r2SCAN run on Pd₈Si₂Te (space group C2/m, #12) finished: volume-normalized absorption cross section of a small nanosphere in water (400–700 nm) = 19 μm²/μm³, volume-normalized absorption cross section of a small nanosphere in water (700–1350 nm) = 5.8 μm²/μm³